[DFT-PBE] B2 AgMg (Pm-3m): density ρ = 5.928 g/cm3, mean NN distance = 2.886 angstrom, a-axis lattice constant = 3.333 angstrom, average distance from the Mg site to its 8 nearest neighbors = 2.886 angstrom; vs expt.: density = 6.05 g/cm³ (beta', single crystal, 250 K), a = 3.311 Å (B2)
[EAM (force field)] Al5AuW2 (P4/mmm): VRH shear modulus G = 25.93 GPa, VRH-averaged elastic modulus E = 72.19 GPa, elastic constant C11 = 147.8 GPa, elastic constant C12 = 123.3 GPa, elastic constant C13 = 95.47 GPa, elastic constant C33 = 112.5 GPa
[PET-OMat-S (machine-learned potential)] GeSi7 (P3m1): volume = 20.8 Å³ per atom
[MACE-MPA-0 (machine-learned potential)] LiGaO2 (P4/mmm): total-energy difference E − E(ordered R-3m) = 165.4 meV/atom